diffusion Monte Carlo on cohesion (with LDA's fixed nodes, against r2SCAN) predicts that ordered AlAs0.5P0.5 (I-42d) has a diffusion Monte Carlo correction to the cohesive energy of 0.01 eV atom⁻¹.
diffusion Monte Carlo on cohesion (with LDA's fixed nodes, against r2SCAN) gives MgB3C2N (C2/c) a diffusion Monte Carlo correction to the cohesive energy of -0.08 eV atom⁻¹.
diffusion Monte Carlo on cohesion (with LDA's fixed nodes, against r2SCAN) predicts that Ba2 Cs3 I13 Mg3 (P63/m) has a diffusion Monte Carlo correction to the cohesive energy of 0.10 eV atom⁻¹.
diffusion Monte Carlo on cohesion (with LDA's fixed nodes, against r2SCAN+rVV10) predicts that Cl1 F3 Te1 (P41) has a diffusion Monte Carlo correction to the cohesive energy of -0.41 eV atom⁻¹.